Crystal, Symmetry, Case, Method, Remark, Enthalpy with the P4mm phase taken as zero [meV atom⁻¹]
hexagonal ScCoO3, P6_3/mmc, 3 GPa, DFT (PBE), doubtful: it includes the strain energy of another functional's geometry, -318.2